| Formula | Space group | Theory | Result |
|---|---|---|---|
| monoclinic ordered ScTe0.75Se0.25 | C2/m, monoclinic | r2SCAN | density ρ 5.468 g/cm³; average nearest-neighbor distance ⟨dNN⟩ 2.827 Å; unit cell dimension a 28.25 Å; cell length b 4.029 Å; lattice constant c 7.062 Å; lattice parameter β (conventional cell) 104.2 deg |
| orthorhombic TiCu2Ag2Al | Amm2, orthorhombic | r2SCAN | density ρ 7.909 g/cm³; average nearest-neighbor distance ⟨dNN⟩ 2.617 Å; unit cell dimension a 4.464 Å; cell length b 4.476 Å; lattice constant c 8.778 Å; mean interatomic distance between copper and its 14 nearest neighbouring atoms 2.837 Å |
| monoclinic Mn2Fe4PdPtCo4 | C2/m, monoclinic | r2SCAN | density ρ 9.487 g/cm³; average nearest-neighbor distance ⟨dNN⟩ 2.464 Å; unit cell dimension a 8.279 Å; cell length b 5.949 Å; lattice constant c 6.523 Å; lattice parameter β (conventional cell) 108.5 deg |
| orthorhombic Nb2SnPb3 | Fdd2, orthorhombic | r2SCAN | density ρ 10.74 g/cm³; average nearest-neighbor distance ⟨dNN⟩ 2.944 Å; unit cell dimension a 5.769 Å; cell length b 10.03 Å; lattice constant c 19.80 Å; mean interatomic distance between tin and its 15 nearest neighbouring atoms 3.446 Å |